Simulation summary

AlB2PAs2 (Imm2), neutral P-on-As antisite, 30-atom cell / r2SCAN / average outward relaxation of the first-neighbor shell around the defect: -0.082 Å / largest displacement of a host atom: 0.083 Å
LiNb4O6 (Pmmm), neutral Li-on-Nb antisite (site 3 of 3), 33-atom cell / r2SCAN / average outward relaxation of the first-neighbor shell around the defect: 0.117 Å / largest displacement of a host atom: 0.201 Å
Mg₅CuZn₄ (P4/mmm), neutral Mg on the Zn site (MgZn) (14-fold site), calculated in a cell of 40 atoms / r2SCAN / average outward relaxation of the first-neighbor shell around the defect: 0.051 Å / largest displacement of a host atom: 0.165 Å
CaRhSiN (P4/nmm), neutral N on the Si site (NSi), calculated in a cell of 32 atoms / r2SCAN / average outward relaxation of the first-neighbor shell around the defect: -0.350 Å / largest displacement of a host atom: 0.350 Å
SrCuP (P-6m2), neutral P vacancy, 24-atom cell / r2SCAN / average outward relaxation of the first-neighbor shell around the defect: 0.320 Å / largest displacement of a host atom: 0.320 Å
Mg₂RhIn₃ (Pmma), neutral Mg on the Rh site (MgRh), calculated in a cell of 24 atoms / r2SCAN / average outward relaxation of the first-neighbor shell around the defect: 0.140 Å / largest displacement of a host atom: 0.243 Å
NbIr7 (Fm-3m), neutral Nb vacancy, 32-atom cell / r2SCAN / average outward relaxation of the first-neighbor shell around the defect: -0.016 Å / largest displacement of a host atom: 0.016 Å
ordered Cd₀.₂₅Hg₀.₇₅Te (R3m), neutral Cd on the Te site (CdTe) (site 4 of 4), calculated in a cell of 32 atoms / r2SCAN / average outward relaxation of the first-neighbor shell around the defect: -0.008 Å / largest displacement of a host atom: 0.235 Å
SrBi₂ZrO₆ (R3), neutral Sr vacancy defect (VSr), calculated in a cell of 40 atoms / HSE06 / average outward relaxation of the first-neighbor shell around the defect: 0.222 Å / largest displacement of a host atom: 1.108 Å
SrPdAu₄ (P6̄m2), neutral Au vacancy defect (VAu) (6-fold site), calculated in a cell of 36 atoms / r2SCAN / average outward relaxation of the first-neighbor shell around the defect: -0.065 Å / largest displacement of a host atom: 0.185 Å
ZrRh₂Cu (P4/mmm), neutral Zr vacancy defect (VZr), calculated in a cell of 32 atoms / r2SCAN / average outward relaxation of the first-neighbor shell around the defect: -0.072 Å / largest displacement of a host atom: 0.081 Å
Pt4Pd5In4 (P-1), neutral Pt vacancy (site 1 of 2), 26-atom cell / r2SCAN / average outward relaxation of the first-neighbor shell around the defect: -0.039 Å / largest displacement of a host atom: 0.250 Å
Ta₃Sn (P4/mmm), neutral Sn vacancy defect (VSn), calculated in a cell of 32 atoms / r2SCAN / average outward relaxation of the first-neighbor shell around the defect: -0.073 Å / largest displacement of a host atom: 0.130 Å
Ca₆NiAs₂ (P6̄2m), neutral As vacancy defect (VAs), calculated in a cell of 27 atoms / r2SCAN / average outward relaxation of the first-neighbor shell around the defect: 0.089 Å / largest displacement of a host atom: 0.175 Å
ordered TaMoSe₃.₅Te₀.₅ (Pm), neutral Mo on the Ta site (MoTa) (next to 4 Se and 2 Te), calculated in a cell of 24 atoms / r2SCAN+D3(BJ) / average outward relaxation of the first-neighbor shell around the defect: -0.030 Å / largest displacement of a host atom: 0.049 Å
In₄HgSe₃ (Pmn2₁), neutral Hg on the In site (HgIn) (site 1 of 3), calculated in a cell of 32 atoms / PBEsol / average outward relaxation of the first-neighbor shell around the defect: 0.354 Å / largest displacement of a host atom: 1.376 Å
In2Al2N3Sb (Pm), neutral In vacancy (site 2 of 4), 32-atom cell / r2SCAN / average outward relaxation of the first-neighbor shell around the defect: 0.271 Å
ordered TaW₀.₅Mo₀.₅ (F4̄3m), neutral Mo vacancy defect (VMo), calculated in a cell of 32 atoms / r2SCAN / average outward relaxation of the first-neighbor shell around the defect: -0.053 Å / largest displacement of a host atom: 0.105 Å
ordered InP₀.₆₂₅Sb₀.₃₇₅ (Cm), neutral Sb on the P site (SbP) (site 1 of 5), calculated in a cell of 32 atoms / r2SCAN / average outward relaxation of the first-neighbor shell around the defect: 0.180 Å / largest displacement of a host atom: 0.293 Å
Sr₂RuRhSi₂ (P4̄m2), neutral Si vacancy defect (VSi), calculated in a cell of 24 atoms / PBEsol / average outward relaxation of the first-neighbor shell around the defect: 0.014 Å / largest displacement of a host atom: 0.131 Å
ScInGaN3 (Cm), neutral Sc-on-Ga antisite (site 1 of 2), 36-atom cell / r2SCAN / average outward relaxation of the first-neighbor shell around the defect: 0.107 Å / largest displacement of a host atom: 0.138 Å
Ca2SnGeSe4 (P2/m), neutral Se vacancy (next to 3 Ca, 1 Ge and 2 Sn), 32-atom cell / r2SCAN / average outward relaxation of the first-neighbor shell around the defect: -0.093 Å / largest displacement of a host atom: 0.568 Å
CaIr₂Ge₂ (I4/mmm), neutral Ca vacancy defect (VCa), calculated in a cell of 25 atoms / r2SCAN / average outward relaxation of the first-neighbor shell around the defect: 0.001 Å / largest displacement of a host atom: 0.062 Å
Ti₈Sn (I4/mmm), neutral Ti vacancy defect (VTi) (next to 1 Sn and 11 Ti), calculated in a cell of 27 atoms / r2SCAN / average outward relaxation of the first-neighbor shell around the defect: 0.028 Å / largest displacement of a host atom: 0.104 Å
ordered In₀.₃₇₅Ga₀.₁₂₅Al₀.₅N (Pm), neutral Al vacancy defect (VAl) (site 3 of 4), calculated in a cell of 32 atoms / r2SCAN / average outward relaxation of the first-neighbor shell around the defect: 0.326 Å / largest displacement of a host atom: 0.421 Å
Rb₅AgO₂Te (P4/mmm), neutral O vacancy defect (VO), calculated in a cell of 36 atoms / r2SCAN / average outward relaxation of the first-neighbor shell around the defect: -0.011 Å / largest displacement of a host atom: 0.149 Å
antiperovskite Rb₃AuO (Pm3̄m), neutral O vacancy defect (VO), calculated in a cell of 40 atoms / r2SCAN / average outward relaxation of the first-neighbor shell around the defect: 0.210 Å / largest displacement of a host atom: 0.210 Å
VHfTaC₃ (P3m1), neutral Ta on the vanadium site (Ta_V), calculated in a cell of 24 atoms / r2SCAN / average outward relaxation of the first-neighbor shell around the defect: 0.035 Å / largest displacement of a host atom: 0.039 Å
Mo6PtAl (P-4m2), neutral Pt vacancy, 32-atom cell / r2SCAN / average outward relaxation of the first-neighbor shell around the defect: -0.070 Å / largest displacement of a host atom: 0.084 Å
HfIr₄Al₃ (P4/mmm), neutral Hf vacancy defect (VHf), calculated in a cell of 32 atoms / r2SCAN / average outward relaxation of the first-neighbor shell around the defect: -0.063 Å / largest displacement of a host atom: 0.167 Å
Cs₄AuBr₃ (Cmmm), neutral Au vacancy defect (VAu), calculated in a cell of 32 atoms / HSE06 / average outward relaxation of the first-neighbor shell around the defect: 0.017 Å / largest displacement of a host atom: 0.022 Å
VMnIr₂ (P4/mmm), neutral Ir vacancy defect (Va_Ir), calculated in a cell of 32 atoms / r2SCAN (remark: doubtful) / average outward relaxation of the first-neighbor shell around the defect: -0.023 Å / largest displacement of a host atom: 0.133 Å